[HSE06 on r²SCAN geometries] a-InGaZnO₄ (low density, 5.53 g/cc), In atom (with a share of the trapped electrons; neighbours O at 2.20, 2.24, 2.26 and 2.34 Å; nearest metal Zn at 2.70 Å; 3.88 Å from the defect) at interstitial H (charge -1; as a hydroxyl; nearest metals In at 2.5 Å, In at 2.7 Å, Ga at 2.9 Å, In at 3.0 Å and Ga at 3.0 Å) (remark: such values missed their lab check, which had only other elements; a learned potential made the glass; it may ionize in a larger cell; metals trap two of the electrons, and in HSE06 such forms are almost never as stable as charge +1): ¹¹⁵In C_Q = -204 MHz, electric-field-gradient (EFG) asymmetry η = 0.46
[transition-state theory on rev-vdW-DF2//r²SCAN+rVV10] amorphous SiO₂ with 4.1 OH/nm², reaction C3H9OSi* + H* → C3H10OSi at a full inhibitor layer of hexamethyldisilazane (bound by SiMe3(NHSiMe3) + H* → SiC3H9* + SiC3H11N; 2.8 per nm²), A = 1.45 nm² per cell (remark: r2SCAN+rVV10 missed its lab check on layers' densities and losses; a lower path may exist; an unconfirmed saddle; one patch of a glass that a learned potential made; the slab has a lower form; with estimated vibrations): Arrhenius activation energy of the forward reaction at 250 °C = 1.44 eV, log10 k_fwd (k_fwd in s⁻¹) at 250 °C = -0.4, log10(k_rev/s⁻¹) at 250 °C = 10.8
[optB88-vdW//rev-vdW-DF2] dissociation of adsorbed SiHCl₃ into adsorbed SiCl₃ and H on Ru(0001) (remark: not checked against measurements): ΔE_rxn (species adsorbed separately) = -1.94 eV